First-principles data

- amorphous Ga-Zn oxide (Ga:Zn = 1:2), Ga atom (bonded to 4 O; to 5 O without the defect; 2.42 Å from the defect) at an O vacancy (charge 0; the missing O was bonded to 3 Ga; nearest metals Ga at 1.4 Å, Ga at 1.7 Å, Ga at 2.4 Å, Zn at 3.4 Å and Zn at 3.7 Å): HSE06 on r2SCAN geometries (remark: such values missed their lab check; a learned potential made the glass; includes a lasting rearrangement of the glass) ⁷¹Ga NMR quadrupolar coupling parameter C_Q -22.9 MHz
- TaH₂F₃ + SiH₄ → TaH₃F₂ + SiH₃F (gas-phase ligand exchange): PW6B95-D3(BJ)//ωB97X-D3(BJ) (remark: not checked against measurements) ΔH‡(298 K) relative to separated reactants on the singlet surface 52.5 kJ mol⁻¹
- α-cristobalite SiO2(101) with 4.9 single silanols per nm², band of the antisymmetric N-C stretch of CH3 bonded to N (3 modes per cell) at the reacting site after the step La-O-H* + Hf(NMe2)4 → La-O-Hf(NMe2)3* + HNMe2 (earlier: LaCp3 binds at O-H and loses Cp as CpH, then H2O replaces the grafted group's Cp with OH, releasing CpH (twice)), 1.6 nm² cell: GGA-PBEsol (remark: another conformer than in r2SCAN+rVV10; other bonds also changed, which the equation doesn't show; the product may have lower forms) mean internuclear distance r of the bonds taking part in the stretch 1.449 Å
- restructured, hydroxylated h-La₂O₃(0001) surface bearing OH, after OH-to-Br exchange at 10.0 sites per nm², removal of one surface atom as LaBr3(g), 1.20 nm² slab cell: r2SCAN+rVV10 (remark: not checked against measurements; a rebuilt layer, which a real surface needn't reach; an upper bound) removal energy at the easiest site found, with any ligands taken from the surface 6.14 eV
- bare Al(111), Mo atom (bonded to 5 Cl, and to Al of the surface) of intact adsorbed MoCl5, coverage 0.91 per nm²: r2SCAN+rVV10 (remark: may be in another magnetic state) shortest Mo–Cl bond length 2.33 Å, longest Mo–Cl bond 2.50 Å, adsorbate–surface Mo–Al bond length 2.75 Å, Δz above the uppermost heavy atom of the adsorbate-free surface 2.6 Å
- vacant N site near the junction of Si₃N₄ with the (001) surface of Si, 2.1 angstroms inside the Si₃N₄ (amorphous) from interface 1: HSE06 hybrid DFT (remark: one site in one model; shallow levels aren't counted; the defect moves or rebonds away from this site) stable charge state throughout the Si band gap 1 e
- Si-Br bond breaking on halogen-etched silicon with H2O as the attacking species (Si(SiH₃)₃-Br cluster, aq.), in pure water, 4 extra waters treated explicitly, direct reaction without adduct formation, not the most favorable pathway found: r2SCAN-D4/SMD//B3LYP-D4 (remark: this method missed its lab check; rough, as a constrained structure stands in for a saddle) ΔG‡ at 25 °C (maximum rise in G from the reactants or any prior minimum) 37.9 kJ mol⁻¹
- alpha-alumina (#167), N_O, μ_tot(q = 0) = 1 μB, μ_tot(q = -1) = 0 μB: DD-r2SCAN (remark: such values missed their lab check) emission FWHM at 0 K for electron capture in charge state 0 0.82 eV, full width at half maximum of the emission band at 0 K for hole capture at charge -1 0.82 eV